{"formula": "Ba2CN2Br2", "sg": "C2/m", "case": "-0.5% biaxial strain in the (001) plane", "xc": "PBEsol", "calculated min. direct gap [eV]": 4.091}
{"formula": "BaGa₂Se₂Te₂", "sg": "No. 66", "xc": "r²SCAN", "a [Å]": 6.581, "unit-cell edge length b [Å]": 11.92, "unit cell dimension c [Å]": 11.80, "calculated density [g/cc]": 4.950, "average distance from each atom to its closest neighbor [Å]": 2.639}
{"formula": "CuGaSe₂ (CGSe)", "sg": "No. 6", "case": "pressurized to 0.5 GPa", "xc": "PET-OMAD-S+D3(BJ) (machine-learned potential)", "remark": "without LO-TO splitting", "top zone-centre optical mode [cm-1]": 268, "measured": "CuGaSe2 (chalcopyrite, I-42d) at ambient pressure: highest zone-centre phonon = 273 cm⁻¹ (single crystal, E mode, Raman)"}
{"formula": "Hf4PdPt3Ge4", "sg": "P-43m", "xc": "PET-MAD-S 1.6 (machine-learned potential)", "remark": "without LO-TO splitting", "top zone-centre optical mode [cm-1]": 211}
{"formula": "LaLuS₂F₂", "sg": "No. 12", "xc": "PBEsol", "static k value": 27.5}
{"formula": "TiSi₃C₄", "sg": "No. 115", "case": "pressurized to 16 GPa", "xc": "PET-OMat-S (machine-learned potential)", "V/N [Å³/atom]": 10.4}
{"formula": "PdNb2S4Se2", "sg": "C2/m", "case": "+1% uniaxial strain along [010]", "xc": "r2SCAN+D3(BJ)", "a [Å]": 12.11, "unit-cell edge length b [Å]": 3.334, "unit cell dimension c [Å]": 9.939, "calculated density [g/cc]": 5.270, "average distance from each atom to its closest neighbor [Å]": 2.426, "minimum first-shell distance around Nb [Å]": 2.481}
{"formula": "PtNi₃O₆", "sg": "No. 146", "case": "under biaxial strain of +3% in the (0001) plane", "xc": "PBEsol+SOC", "highest spin magnetic moment among all atomic sites [Bohr magnetons]": 1.299, "maximum on-site orbital magnetic moment (absolute value) [Bohr magnetons]": 0.095}
{"formula": "Na₂CsNbO₄", "sg": "No. 121", "case": "-3% equibiaxial strain in (001), other strain components zero", "xc": "PET-OMAD-S (machine-learned potential)", "remark": "without LO-TO splitting", "top zone-centre optical mode [cm-1]": 803}
{"formula": "InAlAsSb", "sg": "P-4m2", "xc": "r²SCAN", "a [Å]": 4.327, "unit cell dimension c [Å]": 12.29, "calculated density [g/cc]": 4.887, "average distance from each atom to its closest neighbor [Å]": 2.608}
{"formula": "Mg₃Ru₂Ag", "sg": "No. 123", "xc": "SevenNet-l3i5 (machine-learned potential)", "isotropic shear modulus μ (Hill approximation) [GPa]": 31.11, "Young's modulus (Voigt–Reuss–Hill average) [GPa]": 84.27, "single-crystal elastic constant C11 [GPa]": 113.8, "single-crystal elastic constant C12 [GPa]": 87.84, "single-crystal elastic constant C13 [GPa]": 75.54, "single-crystal elastic constant C33 [GPa]": 169.4}
{"formula": "Nb₂CrFe", "sg": "No. 225", "xc": "MACE-MPA-0 (machine-learned potential)", "lowest q = 0 optical phonon frequency ν_opt (minus sign if imaginary) [cm-1]": 216.9}